Computed values

Task: estimate the rev-vdW-DF2//r2SCAN+rVV10 result for the removal of one surface atom as RuF3(g) on F/Ru(10$\bar{1}$0) with 17.4 F atoms nm⁻² adsorbed on the originally clean surface (simulation cell with a 0.92 nm² cross-section parallel to the surface) (remark: not checked against measurements; a rebuilt layer, which a real surface needn't reach; an upper bound; its electronic state is in doubt; r2SCAN+rVV10's magnetism here may be an artefact).
Answer: energy required for removal at the least strongly held site found, any ligands being taken from the surface 2.31 eV

Q: What does r2SCAN+rVV10 give for the removal of one surface atom as GeCl2(g) on (2×1)-reconstructed Ge(100) with one H on every dimer atom after H→Cl exchange of 1.6 per nm² (simulation cell with a 1.28 nm² cross-section parallel to the surface) (remark: not checked against measurements; an upper bound)?
A: The energy required for removal at the least strongly held site found, any ligands being taken from the surface is 4.62 eV.